1. nitrogen substituting for oxygen in amorphous indium gallium oxide with In:Ga = 1:5, at an O site originally bonded to Ga at 1.86 Å, Ga at 1.89 Å, In at 2.08 Å: DD-PBE0 (remark: a learned potential made the glass; not checked against measurements, and a related check on crystals missed; a single hole may be bound too weakly; one site in one model; includes a lasting rearrangement of the glass) (+/0) charge transition level below the CBM 2.84 eV, (+/0) charge transition level above the VBM 1.59 eV
2. GaN (P63mc), interstitial Be at the perfect basal screw dislocation, Burgers vector 1/3⟨11-20⟩, line along ⟨11-20⟩, core structure: shuffle set, in the middle of a six-membered ring, one defect per 12.7 Å of line: r2SCAN nearest-neighbor distance of Be in bulk, q = +2 1.68 Å, q_Löwdin(Be), bulk, defect charge +2 1.62 e
3. amorphous In-Ga oxide (In:Ga = 1:2), In atom (bonded to 6 O; to 5 O without the defect; 3.51 Å from the defect) at an O vacancy (charge +2; the missing O was bonded to 1 In and 3 Ga; nearest metals Ga at 1.8 Å, Ga at 2.3 Å, In at 2.8 Å, Ga at 3.2 Å and Ga at 3.5 Å): LAK on r²SCAN geometries (remark: such values missed their lab check, which had only other elements; a learned potential made the glass) QCC C_Q for In-115 -351 MHz
4. AlN(10-10) surface with every topmost Al capped by one OH and every topmost N by one H, surface O atom (bonded to H and Al, and to Si of the adsorbate; donating an H bond to O; level with the adsorbate-free surface's top heavy atom; one of 2 alike) beside intact adsorbed SiCl4, coverage 1.08 per nm²: r²SCAN on r²SCAN+rVV10 geometries (remark: the surface is metastable, as it has a lower form; at best metastable, as a reacted form is lower) atoms-in-molecules (AIM) charge on O in the ground state -1.54 e, QTAIM charge of O in the presence of the core hole, including the hole's charge -0.95 e
5. CH2OH adsorbed on Rh(111) precovered with 2.5 Me-amd per nm², 1.57 nm² cell, Me-amd: N,N'-dimethylacetamidinate: RPBE//rev-vdW-DF2 (remark: the same calculation in rev-vdW-DF2 missed its lab check on clean surfaces; the clean surface's cell may differ in width) ΔE_ads relative to the clean surface (positive = weaker adsorption) 0.34 eV
6. α-cristobalite SiO2(101) surface with 2.4 trimethylsiloxy and 2.4 OH groups per nm², band of the antisymmetric Si-C stretch of CH3 bonded to Si (mixed with the rock of CH3 bonded to Si; one mode per cell) at the reacting site after the step O-H* + SiMe3(NMe2) → O-SiMe3* + HNMe2, 1.6 nm² cell: r²SCAN+rVV10 (remark: not checked against measurements; one of several forms of this termination; the product may have lower forms) infrared intensity I⊥ (per cell, field perpendicular to the surface plane) 0.0 km/mol
7. amorphous Ga2O3, O atom (bonded to 3 Ga; 2.91 Å from the defect) at interstitial H (charge -1; as a hydroxyl; nearest metals Ga at 2.4 Å, Ga at 2.6 Å, Ga at 2.8 Å, Ga at 2.8 Å and Ga at 2.9 Å): HSE06 on r²SCAN geometries (remark: such values missed their lab check; a learned potential made the glass; metals trap two of the electrons) oxygen-17 quadrupolar coupling C_Q 6.36 MHz
8. fluorinated m-HfO2(-111), F areal density 18.3 × 10¹⁴ cm⁻², reaction Hf(OCH3)4* → Hf vacancy + Hf(OCH3)4(g) at a top Hf atom (originally bonded to 6 F; already out on the surface, 6.3 Å from its lattice site), in a rebuilt form of the surface, 1.31 nm² cell: RPBE//r²SCAN+rVV10 (remark: not checked against measurements; includes a rearrangement of the surface; the surface has many rebuilt forms, and lower ones may exist; the surface is metastable, as it has a lower form) ΔE_des of the etch product -0.33 eV